DFT results

DFT-r2SCAN run on PmUSn3 in P4/mmm, No. 123 finished: heat of formation = -0.39 eV per atom
DFT-r2SCAN run on Mg2MnNi4Sn in I4/mmm, No. 139 finished: heat of formation = -0.17 eV per atom
DFT-r2SCAN run on FeSn2Ge in P3, No. 143 finished: heat of formation = 0.08 eV per atom
DFT-r2SCAN run on YHf3N3 in R3m finished: heat of formation = -1.70 eV per atom
r²SCANh run on K2NiF4-type Sr2CrO4 finished: heat of formation = -2.79 eV per atom
DFT-r2SCAN run on Mn2PtAl in Pnma finished: heat of formation = -0.64 eV per atom
r²SCAN+rVV10 run on Er(OH)Se in P21/m, No. 11 finished: heat of formation = -2.16 eV per atom
DFT-r2SCAN run on Ti6Mn9Ga2Si in P-3m1, No. 164 finished: heat of formation = -0.26 eV per atom
r²SCAN+U run on CaMnO(SeO3) in P-1 finished: heat of formation = -2.01 eV per atom
HSE06+D3 run on C2NF3 in R3m, No. 160 finished: heat of formation = -0.91 eV per atom
DFT-r2SCAN run on Sr5GeAs2 in Pnma, No. 62 finished: heat of formation = -0.92 eV per atom
r²SCAN+rVV10 run on Ca5CAs2 in P-1, No. 2 finished: heat of formation = -0.88 eV per atom
DFT-PBEsol run on Mg2Ta7V2Be32C26 in P4/mmm, No. 123 finished: heat of formation = -0.32 eV per atom
HSEsol run on Li4HgS3 in Cc, No. 9 finished: heat of formation = -1.09 eV per atom
DFT-r2SCAN run on Fe4NiPt2Ga in I4/mmm finished: heat of formation = -0.29 eV per atom
DFT-r2SCAN run on Nb10V14GaSn7H2 in Cmmm, No. 65 finished: heat of formation = -0.17 eV per atom